First-principles data

Within r2SCAN and HSE06, monoclinic FNpO4P in P2_1/c, No. 14 is found to have a strongest infrared line of 1039 cm-1, a strongest infrared line's intensity of 1648 km/mol, a total infrared intensity of 7477 km/mol and a highest polar longitudinal frequency of 1195 cm-1. Within r2SCAN+rVV10 and r2SCAN, triclinic Ag2SSe3SiSr in P1, No. 1 is found to have a strongest infrared line of 498 cm-1, a strongest infrared line's intensity of 508 km/mol, a total infrared intensity of 1933 km/mol and a highest polar longitudinal frequency of 519 cm-1. tetragonal CdTe2Zn in P-4m2, No. 115 was studied in r2SCAN+rVV10 and r2SCAN, where its strongest infrared line equals 170 cm-1, its strongest infrared line's intensity equals 198 km/mol, its total infrared intensity equals 524 km/mol and its highest polar longitudinal frequency equals 191 cm-1. monoclinic BaO6V2 in C2/m, No. 12 was studied in DFT (r2SCAN), where its strongest infrared line equals 836 cm-1, its strongest infrared line's intensity equals 1997 km/mol, its total infrared intensity equals 8715 km/mol and its highest polar longitudinal frequency equals 1040 cm-1.